Simulation summary

When R8 elemental silicon in R-3 is calculated with DFT (LDA), the ΔE relative to the 2H diamond structure is 123.4 meV atom⁻¹. When Ge in P43212 is calculated with Tersoff (force field), the ΔE relative to the 2H diamond structure is 484.7 meV atom⁻¹.